[r²SCAN] amorphous InGaZnO4 of low density (5.53 g/cm³), O atom (bonded to 1 In, 1 Ga and 1 Zn; 2.89 Å from the defect) at interstitial H (charge -1; as a hydroxyl; nearest metals Ga at 2.4 Å, Ga at 2.5 Å, Zn at 2.5 Å, Zn at 2.7 Å and In at 2.9 Å) (remark: such values missed their lab check; a learned potential made the glass; metals trap two of the electrons, and in HSE06 such forms are almost never as stable as charge +1; includes a lasting rearrangement of the glass): ¹⁷O quadrupolar coupling constant C_Q = 4.01 MHz, asymmetry parameter of the nuclear quadrupole interaction = 0.71